bare (0001)-oriented ruthenium surface, surface Ru atom (bonded to H and 9 Ru, and to Si of the adsorbate; 0.1 Å above the adsorbate-free surface's top heavy atom) beside intact adsorbed SiH2, adsorption density 0.99 nm⁻²
functional: r2SCAN on r2SCAN+rVV10 geometries
remark: partly dissociated, with a bond stretched by over 18%; at best metastable, as a reacted form is lower
Ru Bader charge (ground state): -0.10 e
Bader charge of Ru with the core hole (hole charge included): -0.38 e